Relaxed structures from a DFT study of these cases:
- the reaction C5H9O2* → C5H9O* + O* at a full inhibitor layer of pivalic acid (bound by tBuCOOH → C5H9O2* + ½ H2; 3.9 per nm²) on bare TiN(100)
- the reaction C5H9O2* → C4H9* + CO2 at a full inhibitor layer of pivalic acid (bound by tBuCOOH → C5H9O2* + ½ H2; 3.9 per nm²) on bare TiN(100)

They can include metastable forms and reference structures, such as a clean host or a free molecule. Learned potentials proposed many of the starting structures, and made any amorphous part.

A slab (C35H63N80O14Ti80), relaxed in r2SCAN+rVV10 with the first 80 atoms held:
272
Lattice="13.3585 0 0 0 13.3585 0 0 0 27.5" pbc="T T F"
N 0 0 6
N 6.679 0 6
Ti 4.676 0.668 6
Ti 11.355 0.668 6
N 2.672 1.336 6
N 9.351 1.336 6
Ti 0.668 2.004 6
Ti 7.347 2.004 6
N 5.343 2.672 6
N 12.023 2.672 6
Ti 3.34 3.34 6
Ti 10.019 3.34 6
N 1.336 4.008 6
N 8.015 4.008 6
Ti 6.011 4.676 6
Ti 12.691 4.676 6
N 4.008 5.343 6
N 10.687 5.343 6
Ti 2.004 6.011 6
Ti 8.683 6.011 6
N 0 6.679 6
N 6.679 6.679 6
Ti 4.676 7.347 6
Ti 11.355 7.347 6
N 2.672 8.015 6
N 9.351 8.015 6
Ti 0.668 8.683 6
Ti 7.347 8.683 6
N 5.343 9.351 6
N 12.023 9.351 6
Ti 3.34 10.019 6
Ti 10.019 10.019 6
N 1.336 10.687 6
N 8.015 10.687 6
Ti 6.011 11.355 6
Ti 12.691 11.355 6
N 4.008 12.023 6
N 10.687 12.023 6
Ti 2.004 12.691 6
Ti 8.683 12.691 6
Ti 0 0 8.112
Ti 6.679 0 8.112
N 4.676 0.668 8.112
N 11.355 0.668 8.112
Ti 2.672 1.336 8.112
Ti 9.351 1.336 8.112
N 0.668 2.004 8.112
N 7.347 2.004 8.112
Ti 5.343 2.672 8.112
Ti 12.023 2.672 8.112
N 3.34 3.34 8.112
N 10.019 3.34 8.112
Ti 1.336 4.008 8.112
Ti 8.015 4.008 8.112
N 6.011 4.676 8.112
N 12.691 4.676 8.112
Ti 4.008 5.343 8.112
Ti 10.687 5.343 8.112
N 2.004 6.011 8.112
N 8.683 6.011 8.112
Ti 0 6.679 8.112
Ti 6.679 6.679 8.112
N 4.676 7.347 8.112
N 11.355 7.347 8.112
Ti 2.672 8.015 8.112
Ti 9.351 8.015 8.112
N 0.668 8.683 8.112
N 7.347 8.683 8.112
Ti 5.343 9.351 8.112
Ti 12.023 9.351 8.112
N 3.34 10.019 8.112
N 10.019 10.019 8.112
Ti 1.336 10.687 8.112
Ti 8.015 10.687 8.112
N 6.011 11.355 8.112
N 12.691 11.355 8.112
Ti 4.008 12.023 8.112
Ti 10.687 12.023 8.112
N 2.004 12.691 8.112
N 8.683 12.691 8.112
N 13.356 0.005 10.237
Ti 4.682 0.688 10.235
Ti 11.332 0.651 10.22
Ti 0.696 2.027 10.232
N 12.019 2.672 10.236
Ti 3.331 3.323 10.228
Ti 9.994 3.351 10.226
Ti 6.029 4.651 10.239
Ti 12.681 4.692 10.226
N 4.01 5.34 10.23
Ti 1.98 5.998 10.223
Ti 8.678 5.997 10.23
N 6.686 6.674 10.25
Ti 11.376 7.343 10.239
Ti 4.698 7.355 10.204
N 2.67 8.01 10.218
N 9.361 8.018 10.243
Ti 0.648 8.687 10.223
Ti 7.345 8.69 10.204
N 5.341 9.357 10.239
Ti 3.326 10.019 10.22
Ti 10.042 10.046 10.238
N 8.027 10.686 10.238
Ti 6.027 11.35 10.214
Ti 12.693 11.337 10.235
N 4.01 12.027 10.238
Ti 2.001 12.697 10.225
Ti 8.678 12.691 10.215
N 6.677 0 10.274
N 2.675 1.333 10.257
N 9.344 1.338 10.253
Ti 7.345 1.999 10.252
N 5.344 2.671 10.274
N 1.331 4.011 10.266
N 8.011 4.002 10.27
N 10.683 5.346 10.271
N -0.001 6.681 10.25
N 12.02 9.349 10.27
N 1.335 10.689 10.257
N 10.691 12.025 10.269
Ti 0.018 0.006 12.222
Ti 12.026 2.666 12.213
Ti 4.01 5.333 12.212
Ti 2.678 8.026 12.214
Ti 9.373 8.031 12.227
Ti 3.987 12.018 12.221
N 8.682 12.683 12.247
N 4.687 0.632 12.317
N 11.38 0.687 12.291
N 10.028 3.318 12.308
N 3.322 3.372 12.305
N 12.663 4.661 12.321
N 2.034 6.015 12.288
N 8.673 6.048 12.311
Ti 6.693 6.7 12.334
N 4.652 7.338 12.257
N 0.688 8.659 12.288
N 7.378 8.695 12.265
Ti 5.352 9.377 12.32
N 3.339 10.022 12.341
Ti 8.036 10.671 12.335
N 5.988 11.332 12.289
N 12.689 11.387 12.326
Ti 9.327 1.336 12.355
Ti 2.662 1.361 12.376
N 0.659 2.01 12.375
N 7.339 1.992 12.393
Ti 5.346 2.649 12.402
Ti 1.323 4.031 12.397
Ti 8.012 4.011 12.402
N 6.004 4.679 12.353
Ti 10.664 5.338 12.402
Ti 13.356 6.667 12.359
N 11.354 7.348 12.373
Ti 12.048 9.358 12.407
N 10.034 10.022 12.379
Ti 1.338 10.677 12.377
Ti 10.686 12.041 12.393
N 2.002 12.691 12.363
Ti 6.68 13.306 12.409
H 2.554 7.302 14.224
O 9.467 1.051 14.342
O 7.913 10.877 14.312
O 2.962 1.495 14.387
O 4.961 2.513 14.438
O 8.275 4.286 14.426
O 0.21 6.41 14.36
O 6.392 7.04 14.363
O 5.425 9.055 14.366
O 1.1 10.448 14.404
O 1.126 4.376 14.517
O 10.291 5.256 14.477
H 4.732 5.41 14.455
O 12.428 9.504 14.465
O 10.64 12.508 14.494
O 6.775 12.797 14.488
C 5.456 7.829 14.679
H 3.127 8.964 14.715
C 10.286 0.283 14.925
H 12.781 0.487 14.882
H 12.275 2.182 14.854
C 3.985 1.932 14.993
C 9.168 4.965 15.005
C 0.586 5.403 15.025
C 2.994 7.926 15.015
C 0.07 10.033 15.023
C 7.269 11.736 14.976
H 3.199 5.395 15.366
C 4.224 5.758 15.363
H 8.37 7.466 15.387
C 12.373 1.295 15.49
C 4.295 7.283 15.503
H 10.281 2.941 15.778
H 2.227 7.907 15.783
H 6.708 5.608 16.002
H 10.029 7.368 15.999
H 13.114 12.413 16.044
C 11.008 0.92 16.115
H 11.716 6.353 16.142
H 4.765 5.254 16.159
C 8.995 7.093 16.2
H 7.108 9.275 16.235
H 5.049 10.812 16.186
H 3.388 12.992 16.19
H 6.036 0.929 16.303
H 13.104 1.53 16.261
H 12.24 3.831 16.335
H 1.428 11.938 16.298
C 8.829 5.574 16.377
H 12.992 7.506 16.384
C 4.025 1.71 16.503
C 0.279 5.461 16.537
H 8.704 9.956 16.523
C 0.031 10.321 16.534
H 11.227 10.505 16.476
C 7.108 11.428 16.466
C 10.284 2.181 16.556
C 0.409 11.798 16.649
H 2.118 0.722 16.705
H 2.422 3.137 16.7
C 12.602 6.558 16.735
H 5.241 12.492 16.689
C 3.173 0.482 16.837
H 9.246 1.959 16.811
H 7.27 4.155 16.828
C 7.394 5.236 16.752
C 7.649 10.041 16.785
C 5.625 11.491 16.821
H 7.721 0.118 16.946
C 5.48 1.603 16.949
H 5.962 2.577 16.878
H 0.485 3.335 16.866
H 2.093 9.764 16.942
C 13.086 4.108 16.958
C 4.58 7.711 16.956
H 8.678 7.589 17.12
H 4.541 8.796 17.05
H 11.783 8.966 17.097
C 11.995 10.032 17.088
H 8.984 12.248 17.083
H 11.285 12.352 17.123
C 3.365 2.903 17.191
H 4.007 3.779 17.164
H 1.887 6.765 17.228
C 7.929 12.453 17.249
H 10.753 4.981 17.253
H 2.295 5.055 17.3
H 5.568 7.372 17.272
C 1.097 9.578 17.347
C 11.162 0.042 17.357
H 10.779 2.578 17.441
C 1.492 5.773 17.417
H 0.922 8.509 17.408
C 9.716 5.098 17.533
H 3.841 7.275 17.629
H 7.16 5.68 17.724
H 0.341 12.123 17.689
H 12.331 6.643 17.79
H 3.335 0.184 17.875
H 12.03 0.372 17.93
H 9.351 4.152 17.93
H 7.538 9.85 17.857
H 5.482 11.2 17.865
H 10.288 0.153 17.997
H 5.54 1.255 17.983
H 12.755 4.149 17.999
H 11.92 10.403 18.114
H 3.162 2.659 18.238
H 9.663 5.838 18.335
H 7.73 12.355 18.32
H 1.073 9.97 18.367
H 1.165 5.745 18.46

A slab (C35H63N80O14Ti80, net moment 1 μB), relaxed in r2SCAN+rVV10 with the first 80 atoms held:
272
Lattice="13.3585 0 0 0 13.3585 0 0 0 27.5" pbc="T T F"
N 0 0 6
N 6.679 0 6
Ti 4.676 0.668 6
Ti 11.355 0.668 6
N 2.672 1.336 6
N 9.351 1.336 6
Ti 0.668 2.004 6
Ti 7.347 2.004 6
N 5.343 2.672 6
N 12.023 2.672 6
Ti 3.34 3.34 6
Ti 10.019 3.34 6
N 1.336 4.008 6
N 8.015 4.008 6
Ti 6.011 4.676 6
Ti 12.691 4.676 6
N 4.008 5.343 6
N 10.687 5.343 6
Ti 2.004 6.011 6
Ti 8.683 6.011 6
N 0 6.679 6
N 6.679 6.679 6
Ti 4.676 7.347 6
Ti 11.355 7.347 6
N 2.672 8.015 6
N 9.351 8.015 6
Ti 0.668 8.683 6
Ti 7.347 8.683 6
N 5.343 9.351 6
N 12.023 9.351 6
Ti 3.34 10.019 6
Ti 10.019 10.019 6
N 1.336 10.687 6
N 8.015 10.687 6
Ti 6.011 11.355 6
Ti 12.691 11.355 6
N 4.008 12.023 6
N 10.687 12.023 6
Ti 2.004 12.691 6
Ti 8.683 12.691 6
Ti 0 0 8.112
Ti 6.679 0 8.112
N 4.676 0.668 8.112
N 11.355 0.668 8.112
Ti 2.672 1.336 8.112
Ti 9.351 1.336 8.112
N 0.668 2.004 8.112
N 7.347 2.004 8.112
Ti 5.343 2.672 8.112
Ti 12.023 2.672 8.112
N 3.34 3.34 8.112
N 10.019 3.34 8.112
Ti 1.336 4.008 8.112
Ti 8.015 4.008 8.112
N 6.011 4.676 8.112
N 12.691 4.676 8.112
Ti 4.008 5.343 8.112
Ti 10.687 5.343 8.112
N 2.004 6.011 8.112
N 8.683 6.011 8.112
Ti 0 6.679 8.112
Ti 6.679 6.679 8.112
N 4.676 7.347 8.112
N 11.355 7.347 8.112
Ti 2.672 8.015 8.112
Ti 9.351 8.015 8.112
N 0.668 8.683 8.112
N 7.347 8.683 8.112
Ti 5.343 9.351 8.112
Ti 12.023 9.351 8.112
N 3.34 10.019 8.112
N 10.019 10.019 8.112
Ti 1.336 10.687 8.112
Ti 8.015 10.687 8.112
N 6.011 11.355 8.112
N 12.691 11.355 8.112
Ti 4.008 12.023 8.112
Ti 10.687 12.023 8.112
N 2.004 12.691 8.112
N 8.683 12.691 8.112
N 0.001 0.004 10.234
Ti 4.69 0.685 10.241
Ti 11.352 0.674 10.22
N 9.345 1.338 10.238
Ti 0.691 2.03 10.235
N 12.021 2.676 10.235
Ti 3.333 3.324 10.237
Ti 10.004 3.358 10.23
Ti 6.022 4.653 10.241
Ti 12.68 4.679 10.237
N 4.007 5.341 10.239
Ti 1.978 5.998 10.232
Ti 8.672 5.999 10.228
Ti 11.378 7.336 10.235
Ti 4.696 7.354 10.211
N 2.671 8.009 10.226
N 9.358 8.01 10.239
Ti 0.652 8.682 10.22
Ti 7.341 8.695 10.206
N 5.339 9.358 10.244
Ti 3.327 10.018 10.225
Ti 10.028 10.019 10.216
N 8.024 10.686 10.237
Ti 12.713 11.327 10.212
Ti 6.026 11.351 10.222
N 4.011 12.027 10.242
N 10.691 12.024 10.229
Ti 2.004 12.702 10.223
Ti 8.657 12.691 10.211
N 6.676 0.001 10.278
N 2.677 1.334 10.258
Ti 7.336 2.004 10.263
N 5.341 2.671 10.28
N 1.331 4.012 10.276
N 8.011 4.002 10.265
N 10.682 5.348 10.271
N -0.001 6.676 10.253
N 6.682 6.676 10.253
N 12.02 9.344 10.256
N 1.342 10.686 10.253
Ti 0.013 -0.001 12.217
Ti 9.35 1.334 12.247
Ti 12.027 2.657 12.237
Ti 4.009 5.334 12.229
Ti 2.676 8.027 12.222
Ti 9.368 8.031 12.222
Ti 3.988 12.021 12.227
Ti 10.694 12.018 12.204
N 4.686 0.632 12.322
N 11.353 0.653 12.335
N 10.029 3.318 12.308
N 3.32 3.372 12.319
N 12.661 4.663 12.328
N 2.03 6.02 12.311
N 8.671 6.047 12.309
Ti 6.693 6.704 12.34
N 4.651 7.342 12.273
N 0.682 8.661 12.293
N 7.38 8.697 12.269
Ti 5.36 9.38 12.328
N 3.337 10.023 12.349
N 10.035 10.023 12.346
Ti 8.041 10.682 12.338
N 5.997 11.338 12.309
N 12.683 11.384 12.299
N 8.712 12.698 12.299
Ti 2.654 1.361 12.374
N 0.657 2.004 12.379
N 7.348 1.991 12.402
Ti 5.34 2.641 12.415
Ti 1.316 4.039 12.414
Ti 8.004 4.014 12.384
N 6.003 4.678 12.359
Ti 10.661 5.337 12.398
Ti 13.352 6.67 12.368
N 11.349 7.35 12.372
Ti 12.038 9.347 12.374
Ti 1.328 10.677 12.366
N 1.999 12.689 12.357
Ti 6.697 13.306 12.413
O 7.99 10.898 14.338
H 12.138 1.089 14.449
O 2.94 1.466 14.384
H 9.436 2.173 14.395
O 8.28 4.257 14.397
O 0.171 6.444 14.379
O 6.41 7.038 14.384
H 2.456 7.53 14.404
O 5.477 9.07 14.372
O 12.319 9.607 14.422
O 1.01 10.523 14.397
O 4.948 2.466 14.462
O 10.279 5.259 14.493
H 4.802 5.452 14.496
O 6.831 12.802 14.548
O 1.084 4.408 14.563
H 11.96 2.846 14.652
C 5.484 7.844 14.69
H 9.444 0.414 14.787
H 3.253 9.1 14.815
C 3.967 1.878 15
C 9.165 4.926 15.004
C 13.275 10.222 14.968
C 7.348 11.747 15.021
C 0.555 5.448 15.059
C 9.503 1.435 15.208
C 12.003 1.879 15.195
H 3.14 5.507 15.157
C 3.04 8.088 15.152
C 4.173 5.806 15.322
C 4.319 7.325 15.528
H 12.139 12.564 15.606
H 0.555 12.654 15.641
H 8.207 7.359 15.669
H 8.596 1.572 15.8
H 12.904 1.915 15.801
C 10.758 1.656 15.973
H 6.685 5.277 16.036
H 2.355 8.174 15.994
H 3.43 12.885 16.137
H 4.544 5.248 16.179
H 11.822 6.666 16.215
H 9.905 7.282 16.157
H 7.209 9.268 16.213
H 5.157 10.779 16.234
C 13.033 12.294 16.176
H 6.027 0.911 16.351
C 8.813 5.411 16.417
C 8.898 6.942 16.399
H 10.935 10.583 16.367
C 13.088 10.774 16.381
C 3.985 1.622 16.505
H 12.145 3.998 16.521
H 13.219 7.67 16.525
H 8.808 9.921 16.536
C 7.212 11.408 16.515
C 0.298 5.559 16.581
H 2.113 0.554 16.668
H 2.321 2.989 16.695
C 3.175 0.352 16.8
H 7.371 3.863 16.831
C 7.407 4.951 16.779
C 12.725 6.745 16.817
C 7.753 10.01 16.792
H 1.863 10.728 16.795
H 5.331 12.447 16.781
H 5.875 2.553 16.944
C 5.73 11.447 16.882
C 5.43 1.56 16.989
H 0.394 3.436 16.984
C 4.711 7.657 16.984
C 11.777 10.309 17.005
C 13.041 4.254 17.077
H 4.737 8.737 17.137
H 11.75 9.227 17.138
H 9.076 12.332 17.139
H 12.979 12.799 17.143
H 7.693 0.082 17.182
C 3.27 2.787 17.19
H 3.883 3.686 17.161
H 2.332 5.053 17.213
H 1.988 6.785 17.194
H 5.695 7.248 17.222
H 10.769 5.278 17.346
C 0.928 10.427 17.269
C 10.803 1.339 17.425
H 9.843 3.776 17.419
C 1.571 5.803 17.395
H 8.632 7.331 17.386
C 8.007 12.414 17.354
C 9.777 4.863 17.465
H 0.969 9.357 17.48
H 10.943 0.263 17.605
H 3.986 7.224 17.674
H 3.341 0.038 17.834
H 7.134 5.351 17.759
H 9.869 1.617 17.921
H 11.629 1.853 17.925
H 12.459 6.807 17.876
H 7.633 9.783 17.855
H 5.598 11.126 17.919
H 5.475 1.205 18.022
H 11.644 10.782 17.981
H 12.774 4.358 18.132
H 3.077 2.541 18.238
H 0.836 10.951 18.223
H 7.854 12.184 18.412
H 9.41 5.141 18.457
H 1.307 5.768 18.456
O 10.561 12.316 20.06
C 9.789 13.167 20.223
O 9.018 0.658 20.394

A slab (C35H63N80O14Ti80, net moment 1 μB), relaxed in r2SCAN+rVV10 with the first 80 atoms held:
272
Lattice="13.3585 0 0 0 13.3585 0 0 0 27.5" pbc="T T F"
N 0 0 6
N 6.679 0 6
Ti 4.676 0.668 6
Ti 11.355 0.668 6
N 2.672 1.336 6
N 9.351 1.336 6
Ti 0.668 2.004 6
Ti 7.347 2.004 6
N 5.343 2.672 6
N 12.023 2.672 6
Ti 3.34 3.34 6
Ti 10.019 3.34 6
N 1.336 4.008 6
N 8.015 4.008 6
Ti 6.011 4.676 6
Ti 12.691 4.676 6
N 4.008 5.343 6
N 10.687 5.343 6
Ti 2.004 6.011 6
Ti 8.683 6.011 6
N 0 6.679 6
N 6.679 6.679 6
Ti 4.676 7.347 6
Ti 11.355 7.347 6
N 2.672 8.015 6
N 9.351 8.015 6
Ti 0.668 8.683 6
Ti 7.347 8.683 6
N 5.343 9.351 6
N 12.023 9.351 6
Ti 3.34 10.019 6
Ti 10.019 10.019 6
N 1.336 10.687 6
N 8.015 10.687 6
Ti 6.011 11.355 6
Ti 12.691 11.355 6
N 4.008 12.023 6
N 10.687 12.023 6
Ti 2.004 12.691 6
Ti 8.683 12.691 6
Ti 0 0 8.112
Ti 6.679 0 8.112
N 4.676 0.668 8.112
N 11.355 0.668 8.112
Ti 2.672 1.336 8.112
Ti 9.351 1.336 8.112
N 0.668 2.004 8.112
N 7.347 2.004 8.112
Ti 5.343 2.672 8.112
Ti 12.023 2.672 8.112
N 3.34 3.34 8.112
N 10.019 3.34 8.112
Ti 1.336 4.008 8.112
Ti 8.015 4.008 8.112
N 6.011 4.676 8.112
N 12.691 4.676 8.112
Ti 4.008 5.343 8.112
Ti 10.687 5.343 8.112
N 2.004 6.011 8.112
N 8.683 6.011 8.112
Ti 0 6.679 8.112
Ti 6.679 6.679 8.112
N 4.676 7.347 8.112
N 11.355 7.347 8.112
Ti 2.672 8.015 8.112
Ti 9.351 8.015 8.112
N 0.668 8.683 8.112
N 7.347 8.683 8.112
Ti 5.343 9.351 8.112
Ti 12.023 9.351 8.112
N 3.34 10.019 8.112
N 10.019 10.019 8.112
Ti 1.336 10.687 8.112
Ti 8.015 10.687 8.112
N 6.011 11.355 8.112
N 12.691 11.355 8.112
Ti 4.008 12.023 8.112
Ti 10.687 12.023 8.112
N 2.004 12.691 8.112
N 8.683 12.691 8.112
N 0.001 0.004 10.234
Ti 4.691 0.685 10.241
Ti 11.352 0.674 10.22
N 9.344 1.338 10.238
Ti 0.69 2.03 10.235
N 12.021 2.676 10.236
Ti 3.333 3.324 10.236
Ti 10.004 3.358 10.23
Ti 6.022 4.653 10.242
Ti 12.68 4.679 10.237
N 4.007 5.341 10.239
Ti 1.978 5.998 10.232
Ti 8.672 5.999 10.229
Ti 11.379 7.337 10.235
Ti 4.696 7.354 10.211
N 2.671 8.009 10.226
N 9.358 8.011 10.239
Ti 0.652 8.682 10.22
Ti 7.341 8.695 10.206
N 5.339 9.358 10.244
Ti 3.327 10.018 10.224
Ti 10.028 10.019 10.216
N 8.024 10.687 10.237
Ti 12.712 11.328 10.212
Ti 6.026 11.351 10.221
N 4.011 12.027 10.242
N 10.69 12.024 10.229
Ti 2.003 12.702 10.223
Ti 8.657 12.691 10.211
N 6.676 0.001 10.279
N 2.677 1.334 10.258
Ti 7.336 2.004 10.263
N 5.341 2.671 10.279
N 1.331 4.012 10.276
N 8.011 4.003 10.265
N 10.682 5.348 10.27
N -0.001 6.676 10.254
N 6.682 6.676 10.253
N 12.02 9.344 10.256
N 1.342 10.686 10.253
Ti 0.013 -0.001 12.217
Ti 9.349 1.334 12.248
Ti 12.027 2.657 12.238
Ti 4.01 5.334 12.228
Ti 2.676 8.027 12.222
Ti 9.368 8.031 12.222
Ti 3.988 12.022 12.226
Ti 10.694 12.019 12.205
N 4.686 0.632 12.322
N 11.352 0.654 12.334
N 10.029 3.318 12.307
N 3.32 3.372 12.317
N 12.662 4.662 12.328
N 2.03 6.021 12.311
N 8.671 6.048 12.309
Ti 6.692 6.704 12.34
N 4.651 7.342 12.274
N 0.682 8.661 12.293
N 7.38 8.697 12.269
Ti 5.359 9.38 12.328
N 3.337 10.023 12.349
N 10.035 10.023 12.346
Ti 8.04 10.681 12.338
N 5.997 11.338 12.307
N 12.683 11.384 12.3
N 8.712 12.699 12.3
Ti 2.654 1.361 12.373
N 0.657 2.004 12.378
N 7.348 1.991 12.403
Ti 5.34 2.642 12.413
Ti 1.317 4.039 12.413
Ti 8.004 4.015 12.384
N 6.003 4.679 12.36
Ti 10.663 5.337 12.396
Ti 13.352 6.67 12.369
N 11.35 7.35 12.372
Ti 12.039 9.348 12.374
Ti 1.328 10.677 12.365
N 1.999 12.689 12.357
Ti 6.697 13.306 12.414
O 7.986 10.896 14.336
O 2.937 1.469 14.383
H 9.445 2.173 14.409
O 8.282 4.256 14.398
O 0.172 6.441 14.38
O 6.412 7.042 14.385
H 2.464 7.525 14.399
O 5.475 9.072 14.373
O 12.321 9.608 14.427
O 1.014 10.519 14.395
H 12.137 1.071 14.454
O 4.946 2.469 14.46
O 10.284 5.256 14.489
H 4.812 5.449 14.507
O 6.827 12.8 14.549
H 11.965 2.829 14.649
O 1.089 4.407 14.56
C 5.485 7.847 14.692
H 9.437 0.417 14.807
H 3.248 9.098 14.824
C 3.966 1.879 14.997
C 9.169 4.928 15.001
C 13.281 10.219 14.97
C 7.348 11.746 15.022
C 0.56 5.446 15.059
C 9.509 1.438 15.226
C 12.009 1.864 15.198
H 3.147 5.505 15.157
C 3.041 8.082 15.154
C 4.179 5.805 15.329
C 4.322 7.325 15.532
H 8.239 7.375 15.647
H 0.563 12.648 15.633
H 12.146 12.558 15.614
H 8.607 1.585 15.823
H 12.915 1.901 15.798
C 10.769 1.648 15.986
H 6.69 5.331 16.021
H 2.351 8.157 15.993
H 9.933 7.281 16.144
H 3.446 12.874 16.124
H 4.543 5.25 16.191
H 11.832 6.662 16.223
H 7.225 9.273 16.229
C 13.046 12.29 16.176
H 6.033 0.894 16.319
H 5.178 10.773 16.28
C 8.818 5.424 16.409
C 8.921 6.954 16.384
H 10.951 10.582 16.393
C 13.105 10.77 16.385
C 3.993 1.611 16.5
H 12.149 3.993 16.513
H 13.23 7.664 16.535
H 8.83 9.928 16.517
C 7.234 11.415 16.519
C 0.306 5.552 16.581
H 2.125 0.538 16.659
H 2.329 2.971 16.727
C 3.188 0.338 16.79
H 7.346 3.901 16.807
C 7.403 4.989 16.764
C 12.735 6.737 16.824
C 7.78 10.018 16.793
H 1.883 10.722 16.779
H 5.35 12.445 16.811
H 5.89 2.534 16.916
C 5.758 11.45 16.912
C 5.443 1.541 16.965
H 0.398 3.427 16.973
C 4.711 7.662 16.987
C 11.799 10.304 17.019
C 13.046 4.246 17.071
H 4.728 8.742 17.139
H 9.104 12.365 17.072
H 13.001 12.799 17.142
H 7.712 0.092 17.177
C 3.288 2.77 17.204
H 3.897 3.671 17.17
H 2.34 5.039 17.206
H 1.998 6.771 17.204
H 5.698 7.263 17.227
H 11.772 9.223 17.152
H 10.772 5.252 17.336
C 0.951 10.426 17.263
C 8.046 12.428 17.333
C 10.823 1.34 17.44
H 9.803 3.777 17.438
C 1.58 5.788 17.396
H 8.654 7.353 17.366
C 9.769 4.867 17.464
H 0.994 9.356 17.479
H 10.966 0.266 17.63
H 7.132 5.398 17.742
H 3.99 7.224 17.678
H 3.355 0.02 17.822
H 9.893 1.613 17.945
H 11.651 1.858 17.929
H 12.47 6.795 17.884
H 7.68 9.798 17.86
H 5.495 1.171 17.993
H 11.677 10.776 17.998
H 5.647 11.135 17.954
H 12.779 4.344 18.126
H 0.87 10.954 18.215
H 3.116 2.52 18.254
H 7.951 12.197 18.397
H 9.414 5.172 18.453
H 1.318 5.743 18.456
O 7.764 2.501 19.317
C 6.796 3.121 19.48
O 5.829 3.737 19.654
